DFT results

Compound  Symmetry  Case  Functional  Surface energy [J/m2]
LaBi10CuTa4O28  P1  (011) surface  DFT (r2SCAN)  0.59